Relaxed structures from a DFT study of Cu at the coincidence interface of Mo(110) with N-terminated wurtzite AlN(000-1)

They can include metastable forms and reference structures, such as a clean host or a free molecule. Learned potentials proposed many of the starting structures, and made any amorphous part.

A periodic cell (Al40CuMo71N40), relaxed in r2SCAN with the first 32 atoms held:
152
Lattice="-2.7286 7.7175 0 -10.9142 0 0 -1.0442 -0.6612 23.7837" pbc="T T T"
N -10.884 4.419 20.343
N -5.427 4.419 20.343
N -8.123 -0.19 20.369
N -2.667 -0.19 20.369
N -10.875 1.337 20.422
N -5.418 1.337 20.422
N -8.164 2.907 20.392
N -2.707 2.907 20.392
N -13.583 5.993 20.377
N -8.126 5.993 20.377
Al -9.059 1.349 21.027
Al -3.602 1.349 21.027
Al -11.819 2.879 21.017
Al -6.362 2.879 21.017
Al -9.093 4.477 21.002
Al -3.636 4.477 21.002
Al -11.752 5.965 21.004
Al -6.295 5.965 21.004
Al -11.789 -0.212 21.061
Al -6.333 -0.212 21.061
Mo -10.664 1.088 23.52
Mo -5.207 1.088 23.52
Mo -7.94 1.014 23.633
Mo -2.483 1.014 23.633
Mo -8.805 3.602 23.628
Mo -3.348 3.602 23.628
Mo -9.786 6.134 23.608
Mo -4.329 6.134 23.608
Mo -11.526 3.683 23.651
Mo -6.069 3.683 23.651
Mo -12.526 6.201 23.652
Mo -7.07 6.201 23.652
Mo -10.525 0.436 2.024
Mo -7.81 0.433 2
Mo -5.069 0.433 2.019
Mo -2.353 0.432 2.002
Mo -11.418 2.989 2.01
Mo -8.707 2.987 2.018
Mo -5.958 2.988 2.012
Mo -3.248 2.987 2.022
Mo -12.349 5.565 2.037
Mo -9.609 5.579 2.042
Mo -6.893 5.564 2.031
Mo -4.148 5.581 2.036
Mo -4.154 1.704 4.24
Mo -7.795 4.28 4.248
Mo -8.71 6.86 4.249
Mo -3.254 6.862 4.245
Mo -9.62 1.71 4.257
Mo -6.887 1.71 4.256
Mo -1.427 1.711 4.255
Mo -10.519 4.277 4.26
Mo -5.066 4.279 4.254
Mo -2.338 4.283 4.25
Mo -11.435 6.859 4.25
Mo -5.971 6.852 4.263
Mo -10.52 0.424 6.481
Mo -7.796 0.425 6.484
Mo -5.068 0.421 6.484
Mo -2.34 0.42 6.479
Mo -11.465 3.014 6.501
Mo -8.699 2.996 6.488
Mo -5.976 2.992 6.455
Mo -3.253 2.986 6.46
Mo -12.341 5.57 6.461
Mo -9.62 5.569 6.479
Mo -6.884 5.559 6.472
Mo -4.136 5.553 6.51
Mo -9.651 1.717 8.708
Mo -6.926 1.689 8.724
Mo -4.148 1.733 8.687
Mo -1.456 1.668 8.71
Cu -2.317 4.237 8.706
Mo -10.497 4.297 8.704
Mo -7.792 4.274 8.674
Mo -5.053 4.273 8.701
Mo -11.439 6.84 8.727
Mo -8.671 6.844 8.709
Mo -3.228 6.838 8.699
Mo -5.956 6.855 8.726
Mo -4.047 5.45 10.792
Mo -10.588 0.373 10.889
Mo -5.137 0.398 10.882
Mo -2.28 0.441 10.868
Mo -7.746 0.454 10.855
Mo -3.342 2.9 10.921
Mo -11.618 3.027 10.868
Mo -8.834 2.964 10.894
Mo -6.1 2.996 10.897
Mo -9.551 5.481 10.886
Mo -12.21 5.574 10.883
Mo -6.73 5.597 10.884
N -9.03 1.355 12.741
N -3.575 1.362 12.734
N -6.365 -0.162 12.812
N -0.904 -0.139 12.831
N -9.081 4.42 12.864
N -3.618 4.426 12.864
N -11.769 2.915 13.024
N -6.311 2.911 13.023
N -11.825 5.976 12.984
N -6.377 5.967 13.002
Al -8.167 -0.198 13.498
Al -2.707 -0.202 13.495
Al -10.865 1.384 13.488
Al -5.409 1.373 13.485
Al -8.105 2.905 13.521
Al -2.645 2.915 13.527
Al -10.877 4.445 13.513
Al -5.409 4.447 13.511
Al -13.634 5.991 13.462
Al -8.173 5.98 13.479
N -8.14 -0.169 15.38
N -2.684 -0.168 15.378
N -10.846 1.348 15.38
N -5.391 1.343 15.375
N -8.15 2.898 15.399
N -2.693 2.898 15.403
N -5.403 4.448 15.416
N -10.863 4.451 15.417
N -13.62 5.995 15.37
N -8.167 5.993 15.378
Al -6.334 -0.183 15.991
Al -0.876 -0.182 15.986
Al -9.062 1.359 16.012
Al -3.606 1.359 16.012
Al -11.783 2.896 15.983
Al -6.326 2.895 15.98
Al -9.068 4.45 16.002
Al -3.608 4.453 16
Al -11.803 5.994 15.971
Al -6.344 5.992 15.968
N -11.797 -0.183 17.875
N -6.34 -0.183 17.878
N -9.076 1.357 17.899
N -3.62 1.357 17.898
N -11.804 2.883 17.882
N -6.347 2.883 17.88
N -9.066 4.448 17.888
N -3.608 4.449 17.886
N -11.801 5.994 17.866
N -6.344 5.994 17.864
Al -8.142 -0.188 18.485
Al -2.685 -0.189 18.483
Al -10.881 1.348 18.506
Al -5.424 1.348 18.507
Al -8.155 2.905 18.495
Al -2.698 2.905 18.494
Al -10.885 4.439 18.461
Al -5.427 4.439 18.46
Al -13.6 5.995 18.485
Al -8.143 5.994 18.485

A slab (Al40CuMo72N40, net moment 5.3 μB), relaxed in r2SCAN with the first 32 atoms held:
153
Lattice="-2.7286 7.7175 0 -10.9142 0 0 0 0 34.56" pbc="T T F"
N -8.164 2.907 13.831
N -2.707 2.907 13.831
N -10.884 4.419 13.782
N -5.427 4.419 13.782
N -8.126 5.993 13.817
N -2.669 5.993 13.817
N -10.852 7.528 13.809
N -5.396 7.528 13.809
N -10.875 1.337 13.861
N -5.418 1.337 13.861
Al -9.093 4.477 14.441
Al -3.636 4.477 14.441
Al -11.752 5.965 14.443
Al -6.295 5.965 14.443
Al -9.059 1.349 14.467
Al -3.602 1.349 14.467
Al -11.819 2.879 14.457
Al -6.362 2.879 14.457
Al -9.062 7.506 14.5
Al -3.604 7.506 14.5
Mo -10.664 1.088 16.959
Mo -5.207 1.088 16.959
Mo -9.786 6.134 17.048
Mo -4.329 6.134 17.048
Mo -7.94 1.014 17.072
Mo -2.483 1.014 17.072
Mo -8.805 3.602 17.067
Mo -3.348 3.602 17.067
Mo -11.526 3.683 17.09
Mo -6.069 3.683 17.09
Mo -12.526 6.201 17.091
Mo -7.07 6.201 17.091
Cu -9.887 2.898 5.275
N -9.118 1.453 6.432
N -11.727 2.919 6.41
N -9.12 4.359 6.43
N -9.083 7.52 6.504
N -3.629 7.536 6.532
N -3.601 1.358 6.603
N -6.338 2.884 6.57
N -3.597 4.44 6.611
N -11.804 6.027 6.639
N -6.363 5.962 6.608
Al -10.866 7.639 6.85
Al -5.461 1.336 6.923
Al -2.584 2.9 6.9
Al -8.235 5.95 6.853
Al -10.917 1.327 6.984
Al -8.093 2.906 7.031
Al -10.885 4.442 7.035
Al -5.433 4.379 6.98
Al -2.731 6.052 6.972
Al -5.371 7.512 6.964
N -8.148 5.951 8.839
N -10.896 7.548 8.846
N -5.395 1.345 8.89
N -10.877 1.361 8.921
N -8.142 2.894 8.944
N -2.676 2.891 8.862
N -5.4 4.448 8.915
N -10.876 4.452 8.938
N -2.678 5.972 8.908
N -5.438 7.523 8.902
Al -9.079 1.358 9.441
Al -3.612 1.354 9.433
Al -11.793 2.893 9.445
Al -6.328 2.881 9.416
Al -9.062 4.436 9.445
Al -3.596 4.434 9.435
Al -11.793 6.007 9.437
Al -6.357 5.98 9.426
Al -9.069 7.515 9.353
Al -3.615 7.528 9.407
N -6.35 5.983 11.345
N -9.071 7.522 11.312
N -3.617 7.524 11.341
N -9.078 1.351 11.37
N -3.616 1.357 11.361
N -11.813 2.886 11.367
N -6.344 2.88 11.356
N -9.073 4.447 11.361
N -3.61 4.439 11.353
N -11.798 5.996 11.352
Al -10.883 1.34 11.906
Al -5.425 1.337 11.895
Al -8.154 2.9 11.898
Al -2.703 2.899 11.915
Al -10.886 4.438 11.882
Al -5.428 4.431 11.878
Al -8.151 5.993 11.896
Al -2.688 5.991 11.894
Al -10.864 7.532 11.896
Al -5.415 7.525 11.892
Mo -9.752 2.329 19.231
Mo -7.005 2.326 19.226
Mo -4.294 2.329 19.231
Mo -1.548 2.326 19.226
Mo -7.94 4.907 19.246
Mo -2.482 4.907 19.246
Mo -11.582 7.489 19.214
Mo -8.84 7.492 19.232
Mo -6.125 7.489 19.214
Mo -3.383 7.492 19.231
Mo -10.651 4.918 19.254
Mo -5.194 4.918 19.253
Mo -10.658 1.05 21.461
Mo -5.201 1.05 21.461
Mo -7.93 1.052 21.461
Mo -2.473 1.052 21.461
Mo -11.569 3.624 21.466
Mo -8.837 3.618 21.464
Mo -6.112 3.624 21.466
Mo -3.38 3.618 21.464
Mo -12.481 6.197 21.467
Mo -9.754 6.201 21.463
Mo -7.024 6.197 21.467
Mo -4.296 6.201 21.463
Mo -9.748 2.339 23.698
Mo -7.021 2.336 23.695
Mo -4.291 2.339 23.698
Mo -1.564 2.336 23.695
Mo -10.659 4.907 23.699
Mo -7.932 4.913 23.697
Mo -5.202 4.907 23.699
Mo -2.474 4.913 23.697
Mo -11.569 7.484 23.696
Mo -8.842 7.484 23.696
Mo -6.112 7.484 23.696
Mo -3.385 7.484 23.696
Mo -10.66 1.052 25.938
Mo -7.931 1.051 25.939
Mo -5.203 1.052 25.938
Mo -2.474 1.051 25.939
Mo -11.569 3.626 25.938
Mo -8.84 3.622 25.938
Mo -6.112 3.626 25.938
Mo -3.383 3.622 25.938
Mo -12.479 6.196 25.937
Mo -9.75 6.197 25.939
Mo -7.022 6.196 25.937
Mo -4.293 6.197 25.939
Mo -9.751 2.34 28.063
Mo -7.021 2.338 28.063
Mo -4.293 2.34 28.063
Mo -1.564 2.338 28.063
Mo -10.659 4.909 28.063
Mo -7.931 4.911 28.064
Mo -5.202 4.909 28.063
Mo -2.474 4.911 28.064
Mo -11.57 7.483 28.063
Mo -8.84 7.481 28.063
Mo -6.113 7.483 28.063
Mo -3.383 7.481 28.063

A slab (Al40CuMo72N40, net moment 5.3 μB), relaxed in r2SCAN with the first 32 atoms held:
153
Lattice="-2.7286 7.7175 0 -10.9142 0 0 0 0 34.56" pbc="T T F"
N -8.164 2.907 13.831
N -2.707 2.907 13.831
N -10.884 4.419 13.782
N -5.427 4.419 13.782
N -8.126 5.993 13.817
N -2.669 5.993 13.817
N -10.852 7.528 13.809
N -5.396 7.528 13.809
N -10.875 1.337 13.861
N -5.418 1.337 13.861
Al -9.093 4.477 14.441
Al -3.636 4.477 14.441
Al -11.752 5.965 14.443
Al -6.295 5.965 14.443
Al -9.059 1.349 14.467
Al -3.602 1.349 14.467
Al -11.819 2.879 14.457
Al -6.362 2.879 14.457
Al -9.062 7.506 14.5
Al -3.604 7.506 14.5
Mo -10.664 1.088 16.959
Mo -5.207 1.088 16.959
Mo -9.786 6.134 17.048
Mo -4.329 6.134 17.048
Mo -7.94 1.014 17.072
Mo -2.483 1.014 17.072
Mo -8.805 3.602 17.067
Mo -3.348 3.602 17.067
Mo -11.526 3.683 17.09
Mo -6.069 3.683 17.09
Mo -12.526 6.201 17.091
Mo -7.07 6.201 17.091
Cu -7.202 1.358 5.274
N -8.989 1.375 6.417
N -6.387 2.823 6.431
N -9.11 7.627 6.434
N -11.775 2.901 6.515
N -6.351 5.982 6.476
N -3.599 1.346 6.646
N -3.634 4.422 6.604
N -9.075 4.486 6.641
N -11.805 5.992 6.58
N -3.591 7.54 6.601
Al -8.126 6.09 6.846
Al -10.795 1.412 6.859
Al -10.931 4.449 6.947
Al -5.511 4.421 6.851
Al -5.431 7.457 6.945
Al -8.157 2.906 7.039
Al -2.609 2.889 6.958
Al -2.647 5.977 6.972
Al -10.907 7.51 7.005
Al -5.417 1.368 7.057
N -5.423 4.409 8.847
N -8.167 6.004 8.844
N -10.848 1.335 8.855
N -5.403 1.353 8.946
N -8.144 2.911 8.939
N -2.693 2.893 8.899
N -10.861 4.436 8.916
N -2.71 5.973 8.903
N -10.87 7.539 8.933
N -5.402 7.539 8.889
Al -9.068 1.355 9.447
Al -11.78 2.878 9.389
Al -3.632 4.431 9.425
Al -9.067 4.466 9.437
Al -11.796 5.981 9.407
Al -6.346 5.974 9.351
Al -9.071 7.526 9.444
Al -3.599 7.536 9.426
Al -3.599 1.35 9.459
Al -6.338 2.895 9.455
N -11.807 2.877 11.341
N -3.622 4.44 11.348
N -11.805 5.984 11.342
N -6.342 5.982 11.309
N -3.609 7.53 11.346
N -9.082 1.358 11.373
N -3.615 1.351 11.375
N -6.35 2.885 11.372
N -9.069 4.455 11.358
N -9.066 7.527 11.36
Al -10.883 1.346 11.913
Al -5.421 1.344 11.915
Al -8.162 2.906 11.905
Al -2.696 2.902 11.901
Al -10.887 4.433 11.87
Al -5.431 4.439 11.881
Al -8.137 5.992 11.897
Al -2.689 5.986 11.891
Al -10.874 7.525 11.892
Al -5.412 7.519 11.889
Mo -9.752 2.329 19.231
Mo -7.005 2.326 19.226
Mo -4.294 2.329 19.231
Mo -1.548 2.326 19.226
Mo -7.94 4.907 19.246
Mo -2.482 4.907 19.246
Mo -11.582 7.489 19.214
Mo -8.84 7.492 19.232
Mo -6.125 7.489 19.214
Mo -3.383 7.492 19.231
Mo -10.652 4.918 19.253
Mo -5.194 4.918 19.253
Mo -10.658 1.05 21.461
Mo -5.201 1.05 21.461
Mo -7.931 1.052 21.461
Mo -2.473 1.052 21.461
Mo -11.569 3.624 21.466
Mo -8.837 3.618 21.464
Mo -6.112 3.624 21.466
Mo -3.38 3.618 21.464
Mo -12.481 6.197 21.467
Mo -9.754 6.201 21.463
Mo -7.024 6.197 21.467
Mo -4.297 6.201 21.463
Mo -9.748 2.339 23.698
Mo -7.021 2.336 23.695
Mo -4.291 2.339 23.697
Mo -1.564 2.336 23.695
Mo -10.659 4.908 23.699
Mo -7.932 4.913 23.697
Mo -5.202 4.907 23.699
Mo -2.475 4.913 23.697
Mo -11.569 7.484 23.696
Mo -8.842 7.484 23.696
Mo -6.112 7.484 23.696
Mo -3.385 7.484 23.696
Mo -10.66 1.052 25.938
Mo -7.931 1.051 25.939
Mo -5.203 1.052 25.938
Mo -2.474 1.051 25.939
Mo -11.569 3.626 25.938
Mo -8.84 3.622 25.938
Mo -6.112 3.626 25.938
Mo -3.383 3.622 25.938
Mo -12.479 6.196 25.937
Mo -9.75 6.197 25.939
Mo -7.022 6.196 25.937
Mo -4.293 6.197 25.939
Mo -9.751 2.34 28.063
Mo -7.021 2.338 28.063
Mo -4.293 2.34 28.063
Mo -1.564 2.338 28.063
Mo -10.659 4.909 28.063
Mo -7.931 4.911 28.064
Mo -5.202 4.909 28.063
Mo -2.474 4.911 28.064
Mo -11.57 7.483 28.063
Mo -8.84 7.481 28.063
Mo -6.113 7.483 28.063
Mo -3.383 7.481 28.063

A slab (Al40CuMo71N40, net moment 6.3 μB), relaxed in r2SCAN with the first 32 atoms held:
152
Lattice="-2.7286 7.7175 0 -10.9142 0 0 0 0 34.56" pbc="T T F"
N -8.164 2.907 13.831
N -2.707 2.907 13.831
N -10.884 4.419 13.782
N -5.427 4.419 13.782
N -8.126 5.993 13.817
N -2.669 5.993 13.817
N -10.852 7.528 13.809
N -5.396 7.528 13.809
N -10.875 1.337 13.861
N -5.418 1.337 13.861
Al -9.093 4.477 14.441
Al -3.636 4.477 14.441
Al -11.752 5.965 14.443
Al -6.295 5.965 14.443
Al -9.059 1.349 14.467
Al -3.602 1.349 14.467
Al -11.819 2.879 14.457
Al -6.362 2.879 14.457
Al -9.062 7.506 14.5
Al -3.604 7.506 14.5
Mo -10.664 1.088 16.959
Mo -5.207 1.088 16.959
Mo -9.786 6.134 17.048
Mo -4.329 6.134 17.048
Mo -7.94 1.014 17.072
Mo -2.483 1.014 17.072
Mo -8.805 3.602 17.067
Mo -3.348 3.602 17.067
Mo -11.526 3.683 17.09
Mo -6.069 3.683 17.09
Mo -12.526 6.201 17.091
Mo -7.07 6.201 17.091
N -11.808 2.897 6.503
N -6.351 2.897 6.503
N -9.079 7.529 6.5
N -3.622 7.529 6.5
N -9.082 1.354 6.619
N -3.625 1.354 6.619
N -9.077 4.443 6.627
N -3.62 4.443 6.627
N -11.804 5.981 6.627
N -6.347 5.981 6.627
Al -10.946 1.354 6.898
Al -5.489 1.354 6.898
Al -8.088 2.897 6.955
Al -2.631 2.897 6.956
Al -10.915 4.377 6.964
Al -5.457 4.377 6.963
Al -8.185 6.047 6.956
Al -2.728 6.047 6.956
Al -10.816 7.528 6.954
Al -5.359 7.528 6.954
N -10.86 1.353 8.888
N -5.403 1.353 8.887
N -8.158 2.894 8.901
N -2.701 2.894 8.902
N -10.864 4.452 8.907
N -5.407 4.452 8.907
N -8.134 5.968 8.897
N -2.677 5.968 8.897
N -10.886 7.532 8.899
N -5.429 7.532 8.899
Al -9.081 1.354 9.442
Al -3.624 1.354 9.442
Al -11.793 2.887 9.399
Al -6.336 2.887 9.399
Al -9.064 4.439 9.443
Al -3.607 4.439 9.443
Al -11.794 5.987 9.441
Al -6.337 5.987 9.441
Al -9.06 7.532 9.393
Al -3.603 7.532 9.393
N -11.809 2.884 11.345
N -6.352 2.884 11.345
N -9.069 7.527 11.333
N -3.612 7.527 11.333
N -9.077 1.354 11.369
N -3.62 1.354 11.369
N -9.072 4.445 11.358
N -3.615 4.445 11.358
N -11.799 5.987 11.354
N -6.342 5.987 11.354
Al -10.883 1.344 11.902
Al -5.426 1.344 11.902
Al -8.156 2.901 11.903
Al -2.699 2.901 11.903
Al -10.887 4.431 11.88
Al -5.429 4.431 11.88
Al -8.147 5.993 11.896
Al -2.69 5.993 11.896
Al -10.867 7.529 11.895
Al -5.41 7.529 11.895
Mo -9.751 2.327 19.229
Mo -7.004 2.327 19.229
Mo -4.293 2.33 19.229
Mo -1.546 2.328 19.227
Mo -7.941 4.907 19.249
Mo -2.484 4.907 19.247
Mo -11.582 7.488 19.216
Mo -8.84 7.493 19.231
Mo -6.125 7.491 19.216
Mo -3.383 7.493 19.235
Mo -10.653 4.918 19.251
Mo -5.195 4.921 19.251
Mo -10.658 1.049 21.461
Mo -5.202 1.049 21.468
Mo -7.93 1.053 21.46
Mo -2.478 1.054 21.463
Mo -11.568 3.621 21.461
Mo -8.843 3.621 21.465
Mo -6.107 3.622 21.468
Mo -3.382 3.622 21.458
Mo -12.477 6.196 21.469
Mo -9.753 6.203 21.469
Mo -7.024 6.197 21.466
Mo -4.297 6.203 21.462
Mo -9.743 2.338 23.706
Mo -7.025 2.337 23.688
Mo -4.289 2.339 23.701
Mo -1.562 2.34 23.691
Mo -10.662 4.909 23.701
Mo -7.928 4.914 23.691
Mo -5.208 4.91 23.707
Mo -2.476 4.91 23.694
Mo -11.572 7.486 23.697
Mo -8.842 7.484 23.693
Mo -6.109 7.483 23.697
Mo -3.385 7.484 23.688
Mo -2.461 1.043 25.947
Mo -10.661 1.058 25.931
Mo -5.197 1.077 25.899
Mo -11.572 3.629 25.946
Mo -8.827 3.618 25.929
Mo -6.125 3.631 25.929
Mo -3.38 3.621 25.945
Mo -12.493 6.206 25.944
Mo -9.758 6.173 25.901
Mo -4.292 6.192 25.932
Mo -7.901 1.032 25.964
Mo -7.053 6.218 25.961
Mo -4.337 2.316 28.022
Mo -10.618 4.935 28.021
Mo -11.631 7.492 28.045
Cu -8.841 7.484 28.008
Mo -6.053 7.478 28.043
Mo -9.742 2.33 28.062
Mo -1.541 2.343 28.056
Mo -7.08 2.386 28.073
Mo -7.875 4.864 28.071
Mo -5.21 4.92 28.061
Mo -2.497 4.907 28.056
Mo -3.383 7.482 28.083

A slab (Al40CuMo71N40, net moment 5.3 μB), relaxed in r2SCAN with the first 32 atoms held:
152
Lattice="-2.7286 7.7175 0 -10.9142 0 0 0 0 34.56" pbc="T T F"
N -8.164 2.907 13.831
N -2.707 2.907 13.831
N -10.884 4.419 13.782
N -5.427 4.419 13.782
N -8.126 5.993 13.817
N -2.669 5.993 13.817
N -10.852 7.528 13.809
N -5.396 7.528 13.809
N -10.875 1.337 13.861
N -5.418 1.337 13.861
Al -9.093 4.477 14.441
Al -3.636 4.477 14.441
Al -11.752 5.965 14.443
Al -6.295 5.965 14.443
Al -9.059 1.349 14.467
Al -3.602 1.349 14.467
Al -11.819 2.879 14.457
Al -6.362 2.879 14.457
Al -9.062 7.506 14.5
Al -3.604 7.506 14.5
Mo -10.664 1.088 16.959
Mo -5.207 1.088 16.959
Mo -9.786 6.134 17.048
Mo -4.329 6.134 17.048
Mo -7.94 1.014 17.072
Mo -2.483 1.014 17.072
Mo -8.805 3.602 17.067
Mo -3.348 3.602 17.067
Mo -11.526 3.683 17.09
Mo -6.069 3.683 17.09
Mo -12.526 6.201 17.091
Mo -7.07 6.201 17.091
Cu -7.154 7.542 5.272
N -3.66 1.259 6.432
N -6.387 6.069 6.434
N -8.996 7.535 6.407
N -11.817 2.869 6.497
N -6.352 2.923 6.54
N -9.059 1.341 6.607
N -3.628 4.419 6.588
N -11.781 5.977 6.6
N -3.609 7.509 6.574
N -9.087 4.438 6.657
Al -2.685 2.801 6.844
Al -10.923 1.347 6.92
Al -5.496 4.481 6.872
Al -10.769 7.518 6.895
Al -5.454 1.407 6.985
Al -8.094 2.897 6.978
Al -10.929 4.361 6.96
Al -8.155 6.012 7.03
Al -2.701 6.007 6.969
Al -5.366 7.522 7.034
N -2.718 2.878 8.841
N -10.853 1.348 8.893
N -5.418 1.356 8.917
N -8.161 2.898 8.913
N -10.872 4.442 8.902
N -5.415 4.475 8.862
N -8.147 5.979 8.934
N -2.668 5.961 8.899
N -10.859 7.53 8.858
N -5.411 7.534 8.945
Al -9.069 1.347 9.435
Al -3.622 1.353 9.44
Al -11.816 2.88 9.377
Al -6.332 2.913 9.393
Al -3.614 4.426 9.409
Al -11.784 5.988 9.426
Al -6.332 5.993 9.448
Al -9.061 7.538 9.439
Al -3.594 7.523 9.412
Al -9.075 4.438 9.455
N -11.816 2.882 11.334
N -6.351 2.894 11.344
N -3.616 4.441 11.34
N -11.794 5.989 11.344
N -3.603 7.525 11.344
N -9.072 1.35 11.363
N -3.621 1.358 11.37
N -9.077 4.443 11.365
N -6.343 5.986 11.361
N -9.073 7.53 11.354
Al -10.881 1.346 11.898
Al -5.426 1.353 11.903
Al -8.154 2.9 11.901
Al -2.702 2.901 11.902
Al -10.892 4.427 11.877
Al -5.426 4.434 11.882
Al -8.147 5.99 11.9
Al -2.687 5.987 11.89
Al -10.87 7.528 11.905
Al -5.407 7.531 11.89
Mo -9.751 2.327 19.229
Mo -7.004 2.327 19.229
Mo -4.293 2.329 19.23
Mo -1.546 2.327 19.227
Mo -7.941 4.906 19.249
Mo -2.484 4.907 19.247
Mo -11.581 7.488 19.214
Mo -8.84 7.492 19.231
Mo -6.127 7.49 19.214
Mo -3.384 7.492 19.237
Mo -10.653 4.918 19.252
Mo -5.196 4.92 19.251
Mo -10.656 1.047 21.459
Mo -7.929 1.05 21.46
Mo -5.203 1.048 21.468
Mo -2.48 1.057 21.466
Mo -11.567 3.621 21.459
Mo -8.843 3.622 21.468
Mo -6.107 3.62 21.471
Mo -3.383 3.622 21.456
Mo -12.476 6.192 21.471
Mo -9.753 6.203 21.469
Mo -7.026 6.2 21.466
Mo -4.3 6.204 21.46
Mo -9.747 2.341 23.697
Mo -7.025 2.335 23.69
Mo -4.297 2.326 23.713
Mo -1.564 2.34 23.68
Mo -10.655 4.92 23.714
Mo -7.929 4.914 23.693
Mo -5.205 4.905 23.699
Mo -2.475 4.91 23.682
Mo -11.568 7.487 23.697
Mo -8.843 7.483 23.71
Mo -6.114 7.481 23.698
Mo -3.385 7.484 23.682
Mo -7.909 1.034 25.946
Mo -2.46 1.043 25.94
Mo -10.663 1.056 25.917
Mo -11.566 3.634 25.941
Mo -8.83 3.62 25.917
Mo -6.124 3.629 25.916
Mo -3.388 3.614 25.94
Mo -12.495 6.204 25.938
Mo -7.046 6.214 25.943
Mo -4.291 6.193 25.917
Mo -5.216 1.054 25.951
Mo -9.739 6.196 25.953
Mo -4.278 2.387 28.007
Mo -10.677 4.862 28.006
Mo -11.632 7.455 28.014
Mo -6.055 7.514 28.012
Mo -9.744 2.296 28.056
Mo -1.528 2.336 28.051
Mo -7.087 2.434 28.055
Mo -7.869 4.813 28.054
Mo -2.513 4.913 28.052
Mo -5.21 4.952 28.055
Mo -3.383 7.481 28.068
